Simulation summary

compound	system	functional	remark	result
Cu2O(100) with a bridging OH density of 5.6 nm⁻², as a model of the native oxide on Cu	reaction O-[C4H12NSi]* + MoCl5 → O-MoCl4* + [C4H12NSi]Cl at a full inhibitor layer of bis(dimethylamino)dimethylsilane (bound by SiMe2(NMe2)2 + H* → SiC4H12N* + C2H7N; 1.4 per nm²), less one molecule per cell,, A = 1.43 nm² per cell	optB88-vdW//r²SCAN+rVV10	not checked against measurements	transition-state energy (relative to the separated reactants) 0.36 eV; activation barrier (from the adsorbed state) 2.84 eV; reaction energy (from the separated reactants to the adsorbed products) -1.04 eV; reaction energy (from the separated reactants to the separated products) -1.15 eV
Cu (111), bare	reaction [C5H7O2]* + Hf(NMe2)4 → NMe2* + [C5H7O2]Hf(NMe2)3* (Hf(NMe2)4 = tetrakis(dimethylamido)hafnium) at a full inhibitor layer of acetylacetone (enol) (bound by Hacac → C5H7O2* + ½ H2; 2.7 per nm²), less one molecule per cell,, A = 1.48 nm² per cell	rev-vdW-DF2//r²SCAN+rVV10	not checked against measurements; from a constrained structure, not a true saddle	transition-state energy (relative to the separated reactants) -1.04 eV; activation barrier (from the adsorbed state) -0.25 eV
W (110), bare	reaction HfCl4 → HfCl3* + Cl* at a full inhibitor layer of trimethoxy(propyl)silane (bound by Si(nPr)(OMe)3 → SiC5H13O2* + CH2O* + ½ H2; 2.0 per nm²), less one molecule per cell,, A = 1.48 nm² per cell	rev-vdW-DF2//r²SCAN+rVV10	not checked against measurements; the reference layer relaxed to a lower form	transition-state energy (relative to the separated reactants) -2.60 eV; shift of the transition-state energy by the inhibitor (inhibited less uninhibited surface, each at its best site) 0.02 eV; reaction energy (from the separated reactants to the adsorbed products) -2.67 eV
a-SiO2	reaction Si-O + H2O → Si-OH + H-O of one molecule with one Si-O bond, lowest identified by screening such bonds	rev-vdW-DF2 on r²SCAN+rVV10 geometries	barely checked against measurements; a learned potential made the glass; probably about 0.2 eV too low, to judge by coupled cluster on molecules; the attacked bond doesn't fully break	transition-state energy (relative to the free gas and the empty glass) 0.37 eV
amorphous Si3N4 surface with 4.3 NH2 nm⁻² and 4.3 NH nm⁻²	reaction [C4H6O2]H* + RuO4 → [C4H6O2]ORuO2(OH)* at a full inhibitor layer of butanoic acid (bound by nPrCOOH + NH2* → C4H7O2* + NH3; 4.3 per nm²), less one molecule per cell,, A = 1.16 nm² per cell	r²SCAN+rVV10	not checked against measurements; its edge-sharing tetrahedra may be unusually reactive; one patch of a glass that a learned potential made; the slab has a lower form	transition-state energy (relative to the separated reactants) 0.62 eV; activation barrier (from the adsorbed state) 1.13 eV; reaction energy (from the separated reactants to the adsorbed products) -1.04 eV
bare Ru(0001)	reaction Ru(PhEt)(Et-chd) → Ru(PhEt)* + Et-chd* (Ru(PhEt)(Et-chd) = (1-ethyl-1,4-cyclohexadiene)(ethylbenzene)ruthenium) at a full inhibitor layer of butanal (bound by butanal → C4H7O* + ½ H2; 3.8 per nm²), less one molecule per cell,, 1.57 nm² cell	optB88-vdW//r²SCAN+rVV10	not checked against measurements; from a constrained structure, not a true saddle; the inhibitors move aside, over an unknown barrier	transition-state energy (relative to the separated reactants) 0.87 eV; activation barrier (from the adsorbed state) 1.97 eV; shift of the transition-state energy by the inhibitor (inhibited less uninhibited surface, each at its best site) 2.69 eV
amorphous Al2O3 with 7.2 OH per nm²	reaction OH* + pyrrole → NC4H4* + H2O, 1.11 nm² cell	rev-vdW-DF2//r²SCAN+rVV10	r2SCAN+rVV10 missed its lab check on barriers; one patch of a glass that a learned potential made; other bonds change too; the slab has a lower form	transition-state energy (relative to the separated reactants) 0.17 eV
a-HfO2	reaction Hf-O + NH3 → Hf-NH2 + H-O of one molecule with one Hf-O bond, single representative site, r(Hf–O) = 2.2 Å, 6 O on the attacked Hf, 4 Hf on the leaving O, angles to the bond 99°/102°/105°	r²SCAN+rVV10	barely checked against measurements; a learned potential made the glass; other bonds change too; probably about 0.2 eV too low, to judge by coupled cluster on molecules; the search is unsure in glasses with a metal; the attacked bond doesn't fully break	transition-state energy (relative to the free gas and the empty glass) 2.49 eV
a-Si2N2O	reaction Si-O + HBr → Si-Br + H-O of one molecule with one Si-O bond, avg. over 3 typical bond sites	PBE0-D3(BJ) on r²SCAN+rVV10 geometries	barely checked against measurements; a learned potential made the glass; probably about 0.2 eV too low, to judge by coupled cluster on molecules; many such bonds gave no path; at some sites the attacked bond doesn't fully break	transition-state energy (relative to the free gas and the empty glass) 3.26 eV; activation barrier (from the molecule's lowest state beside the bond) 1.39 eV
bare C54 TiSi2(001) surface	reaction [C4H9S]* + MoO2Cl2 → Cl* + [C4H9S]MoO2Cl at a full inhibitor layer of butanethiol (bound by BuSH → C4H9S* + H*; 5.1 per nm²), A = 1.57 nm² per cell	optB88-vdW//r²SCAN+rVV10	not checked against measurements; from a constrained structure, not a true saddle; the slab has a lower form; the true top may be higher	transition-state energy (relative to the separated reactants) 0.24 eV; activation barrier (from the adsorbed state) 1.00 eV
a-TiO2	reaction Ti-O + H2 → Ti-H + H-O of one molecule with one Ti-O bond, avg. over 3 typical bond sites	r²SCAN+rVV10	barely checked against measurements; a learned potential made the glass; probably about 0.2 eV too low, to judge by coupled cluster on molecules; the search is unsure in glasses with a metal; reducing the cations instead may be far more favourable; at some sites the attacked bond doesn't fully break; at some sites it includes a lasting rearrangement of the glass	transition-state energy (relative to the free gas and the empty glass) 2.08 eV
amorphous InGaZnO4 with 6.9 OH/nm²	reaction O-H* + Hf(NMe2)4 → O-Hf(NMe2)3* + HNMe2 (Hf(NMe2)4 = tetrakis(dimethylamido)hafnium) at a full inhibitor layer of butanethiol (bound by BuSH + OH* → C4H9S* + H2O; 5.2 per nm²), less one molecule per cell,, A = 1.16 nm² per cell	HSE06-D3(BJ)//r²SCAN+rVV10	not checked against measurements; a surface atom is drawn up, over an unknown barrier; an unconfirmed saddle; one patch of a glass that a learned potential made; the slab has a lower form	transition-state energy (relative to the separated reactants) 0.99 eV; activation barrier (from the adsorbed state) 1.62 eV; shift of the transition-state energy by the inhibitor (inhibited less uninhibited surface, each at its best site) 2.95 eV